First-principles data

Ti3Zn2O (100) (P4132, cubic), Ti-terminated, with Zn beneath by r2SCAN meta-GGA => local moment on the titanium atoms nearest the surface 0.81 μB
Y2(CN2)3 (R-3c, rhombohedral), O-for-N substitution by DD-RSH-CAM => (1+/1-) charge transition level above the VBM 4.40 eV, (1+/1-) charge transition level below the CBM 2.34 eV
YFe4Ge2 (001) (P42/mnm, tetragonal), YFe4Ge2-terminated, with YFe4Ge2 beneath by r2SCAN meta-GGA => surface formation energy 1.6 J/m2
IrSbAs (P21/c), Te on As's site, in the growth that favours it most by r2SCAN with HSE06 band edges => formation energy with the Fermi level at midgap 0.72 eV
SnO (Pmn21), Sb on Sn's site by HSE06 hybrid DFT => (1+/1-) charge transition level above the VBM 1.76 eV, (1+/1-) charge transition level below the CBM 0.32 eV
CaF2 (Fm-3m, cubic), defect pair of a La-for-Ca substitution and an Y-for-Ca substitution by PBE0 (remark: the host may rearrange around La_Ca–Y_Ca(0)) => (1+/0) charge transition level above the VBM 8.34 eV
Sr2MgH6 (01-11) (P-3m1, trigonal), terminated by 2 H, with H beneath, from the bulk band edges by HSE06 hybrid DFT => CBM depth below vacuum 1.6 eV
SrZnPF (P4/nmm), (101) surface, ending in P over ZnF, from the bulk band edges by r2SCAN meta-GGA => ionization potential (IP) 4.6 eV
DyAgPb (10-12) (P63mc, hexagonal), Ag-terminated, with Pb beneath and, on the other side, Pb-terminated, with Dy2Ag beneath by r2SCAN meta-GGA => γ_avg 1.02 J/m2, half the trace of the mean surface stress tensor (tensile positive) 1.0 N/m
Se2S (C2), Se vacancy by r2SCAN+rVV10 with HSE06 band edges (remark: From another starting structure this defect rearranged the whole cell, so a lower form exists, its energies are upper limits, and its levels may be wrong) => PL FWHM (300 K, electron capture, initial charge 0) 0.26 eV
Sr2MgBiSb (Cmc21, orthorhombic), Fe-for-Mg substitution by HSE06 hybrid DFT => (0/1-) charge transition level above the VBM 1.09 eV, (0/1-) charge transition level below the CBM 0.09 eV
α-Al2O3 (R-3c), Y on Al's site next to a vacancy of Al by HSE06 hybrid DFT (remark: Y_Al–v_Al can rearrange into a lower defect) => (0/1-) charge transition level above the VBM 1.36 eV, (0/1-) charge transition level below the CBM 6.75 eV, (1-/3-) charge transition level above the VBM 1.97 eV, (1-/3-) charge transition level below the CBM 6.14 eV
CdBeS2 (Pna21, orthorhombic), S vacancy defect, under growth conditions most conducive to the defect, on the 4a site at (0.11, 0.15, 0.59) by r2SCAN with HSE06 band edges (remark: further charges may be stable) => formation energy with the Fermi level at midgap 1.61 eV
layered monoclinic GeS2, As-for-Ge substitution, Wyckoff site 4e at 0.34, 0.5, 0.7, growth conditions giving the lowest defect formation energy by r2SCAN+rVV10 with HSE06 band edges => formation energy with the Fermi level at midgap 1.00 eV
SI2O6 (C2/c, monoclinic), N-for-O substitution, 8f lattice site located at 0.22, 0.49, 0.14 by DD-RSH-CAM => (1+/0) charge transition level above the VBM 0.75 eV, (1+/0) charge transition level below the CBM 3.19 eV, (0/1-) charge transition level above the VBM 2.05 eV, (0/1-) charge transition level below the CBM 1.90 eV
Y3CuSiS7 (11-20) (P63, hexagonal), Y-terminated, with YS beneath by r2SCAN meta-GGA => shift of the outer Y atoms toward the vacuum, relative to the slab midplane -0.36 Å
Hf2Pt2InSb (112) (I-42d, tetragonal), InSb-terminated, with 2 Pt beneath by r2SCAN meta-GGA => WF 4.5 eV
SiSeS (001) (C2/m, monoclinic), Se-terminated, with S beneath, from the bulk band edges by r2SCAN+rVV10 => CBM depth below vacuum 3.5 eV
AgGaSiS4 (I-4, tetragonal), P-for-Si substitution, Δμ at the growth limit of lowest defect ΔH_f by r2SCAN with HSE06 band edges (remark: further charges may be stable) => defect formation energy of the +1 charge state for E_F at the valence band edge -0.87 eV, defect formation energy of the 0 charge state for E_F at the valence band edge 1.43 eV, defect formation energy of the -1 charge state for E_F at the valence band edge 3.60 eV, defect formation energy of the -2 charge state for E_F at the valence band edge 7.33 eV, defect formation energy of the -3 charge state for E_F at the valence band edge 10.84 eV
SrMg3SiN4 (I41/a), Sr vacancy by r2SCAN with HSE06 band edges (remark: further charges may be stable) => number of unpaired spins in charge state -1 1, number of unpaired spins in charge state -2 0.00
AuAlS2 (10-10) (P63/mmc, hexagonal), AuS2-terminated, with 2 Al beneath, from the bulk band edges by HSE06 hybrid DFT => ionization potential (IP) 6.8 eV
diamond-cubic Ge, Ga interstitial migration, 1+ charge state by r2SCAN meta-GGA => 3D migration barrier 1.13 eV
Dy3CuGeSe7 (P63, hexagonal), antisite Cu on the Dy sublattice by r2SCAN with HSE06 band edges (remark: further charges may be stable) => zero-phonon line energy E_ZPL for capture of an electron by the defect with charge -1 0.92 eV, lattice relaxation energy for electron capture by the -1 charge state 0.20 eV, vertical emission energy for radiative electron capture by the -1 state 0.72 eV, PL FWHM (300 K, electron capture, initial charge -1) 0.25 eV
Ag2(O2)F3 (001) (P-1, triclinic), F-terminated, with Ag beneath by r2SCAN meta-GGA => WF 6.4 eV